First-principles data

[CCSD(T)//ωB97X-D3(BJ)] gas-phase dissociative ionization e⁻ + ScCl2(NEt2) → ScCl(NEt2)⁺ + Cl + 2 e⁻ (remark: not checked against measurements): 0 K thermochemical threshold energy = 11.12 eV
[r2SCAN with half a core hole] amorphous gallium zinc oxide with an atomic Ga:Zn ratio of 5:1, O atom (neighbours Ga at 1.81 Å (which has 4 O), Ga at 1.82 Å (4 O), Zn at 2.07 Å (4 O); 3.41 Å from the defect) at an O vacancy (charge 0; the missing O was bonded to 2 Ga and 1 Zn; nearest metals Ga at 1.2 Å, Ga at 1.6 Å, Zn at 2.5 Å, Ga at 3.1 Å and Ga at 3.3 Å), spectrum broadened by 1 eV, photon energies calibrated using the experimental ZnO peak (remark: not checked against measurements; a learned potential made the glass): O K-edge absorption cross section at the 1st of 3 peaks = 1.03 Mb, σ_peak (O K-edge, 2nd of 3 peaks) = 0.93 Mb, O K-edge absorption cross section at the 3rd of 3 peaks = 0.39 Mb
[r2SCAN with semicore states] amorphous In-Zn oxide (In:Zn = 1:1), O atom (bonded to 2 In and 1 Zn at 1.98 to 2.06 Å), defect-free, quenched sample 7 (remark: such values missed their lab check; a learned potential made the glass): ¹⁷O NMR quadrupolar coupling parameter C_Q = 5.40 MHz
[RPBE] InAs (F-43m), in biaxial tension in (100), equal strains in the plane, free along its normal: average in-plane true stress at 22% biaxial strain = -2.34 GPa
[transition-state theory with Eckart tunneling on ωB97M-V//ωB97X-D3(BJ)] oxidative addition reaction IrCl3 + N2H4 → Ir(NH2)2Cl3 in the gas phase (remark: this method missed its lab check on rates; needs a change of spin, so may be far slower; overstated, as the saddle lies below the reactants; may be far slower at low pressure; strong spin-orbit coupling is left out): decadic logarithm of the limiting high-pressure reaction probability per collision for the S = 1 pathway at 100 °C = -1.7, decadic logarithm of the limiting high-pressure reaction probability per collision for the S = 1 pathway at 200 °C = -2.5, decadic logarithm of the limiting high-pressure reaction probability per collision for the S = 1 pathway at 300 °C = -3.1, decadic logarithm of the limiting high-pressure reaction probability per collision for the S = 1 pathway at 400 °C = -3.4
[DFT-r2SCAN] regular Ge-Ge bond plus O near the nitrided-GeO2-on-Ge(001) interface, distance from interface 2 into the Ge: 1.1 Å (remark: one site in one model; the defect moves or rebonds away from this site; not checked against measurements): passivation reaction energy ΔE_r (products minus reactants, O2 molecules as the atom reservoir, E_F at mid-gap of Ge) = -2.27 eV, H2O-based passivation reaction energy with H2 by-product (negative if exothermic), Fermi energy at mid-gap of germanium = 0.21 eV
[r2SCAN+rVV10] La/V co-doped tetragonal ZrO2 (P42/nmc) with 9.38% La and 9.38% V on the cation sites, fully relaxed, single Zr26La3V3O64 SQS (remark: not checked against measurements; the tetragonal cell is distorted, and is tetragonal only on average): shortest pseudocubic lattice parameter = 5.135 angstrom, intermediate edge length of the pseudocubic cell = 5.163 angstrom, max(a_pc, b_pc, c_pc) = 5.230 angstrom
[harmonic transition-state theory on rev-vdW-DF2] H elimination from adsorbed CH4 to adsorbed CH3 on Al-terminated Al3Ta(110) already carrying 8.6 CH3/nm², cell cross-section 1.4 nm^2 (remark: this method missed its lab check on clean surfaces' barriers; the layer has a lower arrangement that the search missed; the layer rearranges into a higher form than its reference, and a lower one may exist): log10 of the forward rate coefficient in s⁻¹ at 200 °C = -15.5, log10 of the forward rate coefficient in s⁻¹ at 300 °C = -11.1, log10 of the forward rate coefficient in s⁻¹ at 400 °C = -8.1, log10 of the probability of reaction per impinging gas molecule at 300 °C, provided the layer does not block it = -22.6
[r2SCAN+rVV10] 4H-SiC(0001) slab whose top Si atoms each carry one H, after adsorbing 4.1 HF per nm², reaction HF(g) → HF(surface, split or whole), 0.98 nm^2 surface supercell (remark: this method missed its lab check on metals; a rebuilt layer, which a real surface needn't reach; on the hexagonally stacked one of this polytype's two terraces): mean reaction energy between 3.1 nm⁻² and this coverage = -1.27 eV
[DFT-r2SCAN] Mo2C (dimolybdenum carbide) (Pbcn), Na in solid solution, chemical-potential range limited by precipitation of the pure elements or by vacancies forming spontaneously, without other compounds as competing phases (remark: this method missed its lab check): activation energy for Mo-vacancy-mediated diffusion at equilibrium under Mo-rich conditions, referenced to the most stable site = 5.16 eV, C-rich equilibrium activation enthalpy of diffusion via V_Mo, with its most stable site as the zero of energy = 4.91 eV
[DFT-r2SCAN] a-InGaZnO (In:Ga:Zn = 1:4:1), O atom (bonded to 1 In, 1 Ga and 1 Zn; 3.82 Å from the defect) at interstitial H (charge +1; as a hydroxyl; nearest metals Ga at 2.4 Å, In at 2.7 Å, Ga at 3.0 Å, Zn at 3.1 Å and Ga at 3.4 Å) (remark: such values missed their lab check; a learned potential made the glass): ¹⁷O NMR quadrupolar coupling parameter C_Q = 4.59 MHz, electric-field-gradient (EFG) asymmetry η = 0.32
[harmonic transition-state theory on r2SCAN+rVV10//rev-vdW-DF2] reaction Ir(C2H4)2(Cp)* → Ir(cyclo[CCHCHCHCH])(C2H4)2* + H* on Ir(211) precovered with 5.5 H per nm², cell cross-section 1.82 nm^2 (remark: the same calculation in rev-vdW-DF2 missed its lab check on clean surfaces' barriers; an adsorbate's ring lies on the surface, and has nearly left its metal; the barrier may be far too high, as the path may not begin at the reactant's lowest pose; may be too fast, as any rise to the separated fragments isn't counted): log10 of the forward rate coefficient in s⁻¹ at 200 °C = 3.6, log10 of the forward rate coefficient in s⁻¹ at 300 °C = 5.1, log10 of the forward rate coefficient in s⁻¹ at 400 °C = 6.2